Calculations on InAuCuBi (P3m1, no. 156) with PBEsol yield a bulk modulus K of 87 GPa. Calculations on NiCuTe (F-43m, no. 216) with MACE-MPA-0 (machine-learned potential) yield a bulk modulus K of 83 GPa. With MACE-MPA-0 (machine-learned potential), we obtain for TiAlBrCl5 (P1) a bulk modulus K of 27 GPa. Calculations on Pd7SnPb7 (Pm, no. 6) with PET-MAD-S 1.6 (machine-learned potential) yield a bulk modulus K of 78 GPa. Calculations on Mg4RhNi (P4/mmm, no. 123) with PET-OMat-S (machine-learned potential) yield a bulk modulus K of 61 GPa. With PET-MAD-S 1.6 (machine-learned potential), we obtain for TlAlPo2 (I4/mcm) a bulk modulus K of 23 GPa. Calculations on KRb3CdP2 (R3m, no. 160) with r2SCAN yield a bulk modulus K of 16 GPa. Calculations on Fe3CoRh4As8 (Cm, no. 8) with PET-OMat-S (machine-learned potential) yield a bulk modulus K of 147 GPa.